SevenNet-0 (machine-learned potential) predicts that ordered InP0.25Sb0.75 in P3m1, trigonal has a bulk modulus B_0 of 37 GPa.